Calculated properties

Calculations on beta-BaB2O4 with r2SCAN yield an ordinary refractive index of 1.679 and a refractive index nc (E ∥ c) of 1.561. Experiment gives it a refractive index of 1.6927 (single crystal, at 404.66 nm, in the basal plane) and a refractive index of 1.58 (β, single crystal, at 354.7 nm, along c, 293 K).
With r2SCAN+rVV10, we obtain for CsLaZnTe3 [Cmcm] (at 300 K) a cutoff frequency for 50% of the phonon heat transport of 30 cm^-1 and a cutoff frequency for 90% of the phonon heat transport of 87 cm^-1.
Calculations on electrons in SrBi2O6 [P-31m] with HSE06 + spin-orbit coupling yield a thermopower at 300 K for a doping level of 1e+18 cm⁻³ of -382 μV/K, a thermopower at 300 K for a doping level of 1e+19 cm⁻³ of -193 μV/K and a thermopower at 300 K for a doping level of 1e+20 cm⁻³ of -59 μV/K.
Calculations on conduction electrons in ScAlO3 [R-3, #148] with r2SCAN + spin-orbit coupling yield a peak thermoelectric power factor per relaxation time at 300 K of 31 ×10¹⁰ W/(m K² s), a peak thermoelectric power factor per relaxation time at 600 K of 47 ×10¹⁰ W/(m K² s) and a peak thermoelectric power factor per relaxation time at 900 K of 54 ×10¹⁰ W/(m K² s).
Calculations on LiUNbO6 [P2_1/c, #14] (temperature: 300 K) with r2SCAN yield a frequency below which phonons contribute 50% of κL in 100 nm grains of 70 cm^-1 and a frequency below which phonons contribute 90% of κL in 100 nm grains of 418 cm^-1.
Calculations on conduction electrons in SmRh3C [Pm-3m, #221] with HSE06 yield a thermopower at 600 K for a doping level of 1e+18 cm⁻³ of -10 μV/K, a thermopower at 600 K for a doping level of 1e+19 cm⁻³ of -10 μV/K, a thermopower at 600 K for a doping level of 1e+20 cm⁻³ of -10 μV/K and a thermopower at 600 K for a doping level of 1e+21 cm⁻³ of -13 μV/K.
With r2SCAN+rVV10, we obtain for GaCl2 [Pnna, #52] a mean vibrational wavenumber of the Ga sublattice of 125 cm^-1 and a mean vibrational wavenumber of the Cl sublattice of 162 cm^-1.
Calculations on holes in AgInGeTe4 [I-4] with r2SCAN + spin-orbit coupling (remark: The undoped crystal's own electrons and holes change the coefficient by 10 μV/K or more up to 10¹⁸ per cm³ at 900 K, and the second set's often at heavier doping and lower temperature too. Those values hang on the gap, and on giving electrons and holes the same relaxation time. r2SCAN usually makes a gap too narrow. HSE06 gives these bands a gap of 1.10 eV) yield a peak thermoelectric power factor per relaxation time at 300 K of 5.7 ×10¹⁰ W/(m K² s), a peak thermoelectric power factor per relaxation time at 600 K of 19 ×10¹⁰ W/(m K² s) and a peak thermoelectric power factor per relaxation time at 900 K of 35 ×10¹⁰ W/(m K² s).